{"compound": "Cd2V2O7", "space_group": "C2/m", "method": "PBE", "remark": "doubtful", "conventional unit-cell parameter β [degrees]": 103.8}